Calculated properties

Within HSE06, nitrogen on the oxygen site with added hydrogen near the interface of a-Al2O3 on a-InGaZn4O7 (2.2 Å deep in a-InGaZn4O7, measured from interface 1) (remark: one site in one model; the passivant doesn't stay bonded at the defect; its depth differs with its charge; this method missed its lab check) is found to have an isotropic part of the 14N hyperfine tensor at the atom with the largest spin, charge state +1 of 26.1 MHz.
Within RPBE//rev-vdW-DF2, Si2H6 on Si-terminated TaSi2(10-12) with 11.8 preadsorbed Si atoms per nm² (slab cell with a surface area of 1.53 nm²) (remark: the same calculation in rev-vdW-DF2 missed its lab check on clean surfaces; an adsorbate has partly split; it may split as it lands; it binds differently on the clean surface) is found to have a weakening of adsorption relative to the clean surface (positive if weaker) of 0.73 eV.
Within HSE06 ΔSCF on r²SCAN+rVV10 geometries, a surface Zr atom (bonded to 6 O, and to C of the adsorbate; 1.8 Å below the adsorbate-free surface's top heavy atom) beside intact adsorbed AlEt3 on hydroxylated monoclinic ZrO2(-111) surface (4.5 bridging OH/nm²) (at a coverage of 0.75/nm²) (remark: its lab check passed, but had no case like this; a bond of the surface opens; less sure, as electrons probably drifted into a level that the hole pulls down; less sure for a transition metal in a compound) is found to have a XPS chemical shift of Zr 3d5/2 from the substrate component of 0.07 eV.
Those unreacted O-H bonds that were held in place (4 per cell) around the step O-HfI3* + NH3 → O-HfI2(NH2)* + HI (earlier: HfI4 binds at O-H and loses I as HI) on SiO2(101) (α-cristobalite, 4.9 single silanols/nm²) (1.6 nm² per periodic cell) was studied in finite-field PBEsol (remark: not checked against measurements; another conformer than in r2SCAN+rVV10; the product may have lower forms; each bond is taken as a local mode), where its sum of the infrared intensities of their stretching vibrations after the step, for light polarized along the surface normal equals 155 km/mol.
Within PBEsol on r²SCAN+rVV10 geometries, perovskite BaTiO3:Na,Ta (1 Na_Ba + 1 Ta_Ti per 8 f.u.) (single SQS, zero stress, space group Cm, pseudocubic a ≤ b ≤ c) (remark: not checked against measurements) is found to have a mean Born effective charge Z*aa of Ti of 6.25 e, an average Born effective charge of Ti along the b axis of 6.25 e, a mean cc component of the Born effective charge tensor of Ti of 6.21 e, a mean Born effective charge Z*aa of Ta of 7.90 e, an average Born effective charge of Ta along the b axis of 7.90 e and a mean cc component of the Born effective charge tensor of Ta of 7.84 e.
The Sc-O pair (Sc_Si–O_i) in 4H-SiC (4H, +1 charge state, spin-1, quasi-cubic (k) Si site, C1 point symmetry) was studied in r²SCAN on HSE06 geometries (remark: the ground state is unsure), where its combined contribution of all carbon atoms to the net spin magnetisation equals 1.68 electrons, its combined contribution of all oxygen atoms to the net spin magnetisation equals 0.09 electrons, its combined contribution of all scandium atoms to the net spin magnetisation equals 0.15 electrons and its combined contribution of all silicon atoms to the net spin magnetisation equals 0.07 electrons.
Within HSE06 ΔSCF on r²SCAN geometries, the Ca-Sn pair (Ca_Hf–Sn_Hf) in monoclinic HfO2 (space group P2_1/c, No. 14) (charge -2, atom: Ca with 7 O at 2.21 to 2.43 Å, part of the defect) (remark: such values missed their lab check, which had only other elements) is found to have a ΔEB(Ca 2p) relative to Ca_Hf (q = -2) of 0.11 eV.
the gas-phase dissociation TeCl(OtBu)⁺ → TeCl + OtBu⁺ (rearranged) was studied in ωB97M-V//ωB97X-D3(BJ) (remark: not checked against measurements), where its dissociation energy D_0 equals 0.00 eV.
An added F atom (bonded to 2 Ga at 1.99 to 2.16 Å with an angle of 90°; 0.5 Å into the amorphous SiO2 from the interface at the metal face (0001) of Al0.25Ga0.75N) at a Ga dangling bond (backed by three N) with added F (charge 0; 0.2 Å into the Al0.25Ga0.75N from the interface at the metal face (0001) of Al0.25Ga0.75N) in a stack of SiO2/Al0.25Ga0.75N structure with polar interfaces was studied in r²SCAN ΔSCF on HSE06 geometries (remark: atoms' shifts narrowly missed their lab check; one small model of the interface), where its fluorine 1s core-electron binding energy (ref. Al0.25Ga0.75N VBM, single-line experimental calibration) equals 682.78 eV.
Within LAK with a full core hole on r²SCAN geometries, an O atom (neighbours Ga at 1.84 Å (which has 4 O), Ga at 1.87 Å (4 O), Ga at 1.88 Å (5 O); 1.93 Å from the defect) at an O vacancy (charge +2; the missing O was bonded to 3 Ga; nearest metals Ga at 2.0 Å, Ga at 2.1 Å, Ga at 2.7 Å, Ga at 2.9 Å and Ga at 3.3 Å) in amorphous Ga-Zn oxide (Ga:Zn = 5:1) (1 eV broadening, energy scale calibrated to ZnO's measured peak) (remark: such values missed their lab check; a learned potential made the glass; includes a lasting rearrangement of the glass) is found to have an E_onset (O K-edge, σ = 0.25 Mb) of 533.15 eV, a centroid energy of the O K-edge absorption spectrum between 528 and 548 eV of 538.84 eV, an energy of the 1st of 3 peaks in the oxygen K-edge X-ray absorption spectrum of 535.3 eV, an energy of the 2nd of 3 peaks in the O K-edge XANES of 537.5 eV and an energy position of peak 3 of 3 in the O K-edge absorption spectrum of 544.3 eV.
a molybdenum adatom on niobium (100) was studied in transition-state theory on RPBE with r²SCAN+rVV10's prefactor (remark: the same calculation in r2SCAN+rVV10 missed its lab check on barriers; the saddle is unconfirmed), where its adatom hop rate per path along the easy diffusion direction at 25 °C equals 7e-09 s⁻¹ and its adatom hop rate per path along the easy diffusion direction at 100 °C equals 0.00011 s⁻¹.
the reaction Cu(P(CH3)3)(Cp)* → Cu(P(CH3)3)* + (Cp)* on Al-terminated θ-CuAl2(001) precovered with 3.3 (Cp) per nm² (1.83 nm² cell) was studied in harmonic transition-state theory on RPBE//rev-vdW-DF2 (remark: the barrier may be far too high, as the path may not begin at the reactant's lowest pose; the surface itself rearranges; the layer rearranges into a higher form than its reference, and a lower one may exist; the search may have missed a lower arrangement of the layer; may be too fast, as any rise to the separated fragments isn't counted; the reactant is unbound in this method, so this means little), where its log10 kf(200 °C) in s⁻¹ equals -8.9, its log10 kf(300 °C) in s⁻¹ equals -5.4 and its log10 kf(400 °C) in s⁻¹ equals -3.0.
Within rev-vdW-DF2, H2O adsorbed on Ru(0001) precovered with 1.3 dmbd per nm² (1.59 nm² cell, dmbd: 2,3-dimethylbutadiene) is found to have an adsorbate net charge from Bader charge analysis of 0.00 e, a change in work function due to adsorption of -0.10 eV and a harmonic ν_max of the adsorbate of 3529 1/cm.
Within ωB97X-D3(BJ), gaseous La(OH)(OEt)2 (name: diethoxo(hydroxo)lanthanum) is found to have a La Hirshfeld charge of 1.05 e, a Hirshfeld charge of the hydroxo ligand of -0.36 e and a Hirshfeld charge on each ethoxo ligand of -0.34 e.
Within HSE06, a Si monovacancy near the interface between Si4O5N2 and Si(001) (Δz = 7.7 Å into Si from interface 1, site with coordination 4 (all Si)) (remark: one site in one model; this method missed its lab check) is found to have an isotropic part of the 29Si hyperfine tensor at the atom with the largest spin, charge state +1 of -236.4 MHz.
Within TASK, N_O+F near the a-SiO2/a-InGaZnO4 interface (model 2) (3.5 Å deep in a-InGaZnO4, measured from interface 1) (remark: one site in one model; a metastable level in HSE06; the glass itself may hold the carrier; includes a wider rearrangement of the stack; an unsure charge correction; the same calculation in HSE06 missed its lab check) is found to have a +4/+3 trap level above the valence band edge of amorphous InGaZnO4 of 1.91 eV.